Simulation summary

| Crystal | Space group | System | Functional | Remark | Result |
|---|---|---|---|---|---|
| Sc2TiAl | Cmcm | - | r2SCAN | the magnetic order is undecided | magnetic moment 0.00 μ_B/atom |
| RbNaCoMnSe3 | C2/m | - | r2SCAN | - | formation enthalpy -0.94 eV/atom |
| Ca4Ga5Sb10 | Pmc21 | nonmagnetic calculation | r2SCAN | - | formation enthalpy -0.51 eV/atom |
| LiLa2MnO6 | R-3 | - | r2SCAN+U | - | computed energy gap 0.00 eV |
| LiMnMoO4F | C2/c | - | r2SCAN | - | average volume per atom 13.6 Å^3/atom |
| MoSbO4 | I41md | - | HSE06 | - | average volume per atom 11.8 Å^3/atom |
| Y5Si2 | P1 | - | r2SCAN | - | formation enthalpy -0.54 eV/atom |
| CuWO3F2 | P21/m | - | r2SCAN+U+rVV10 | - | ρ_calc 6.34 g/cm3; decomposition energy (negative if stable) -10 meV per atom |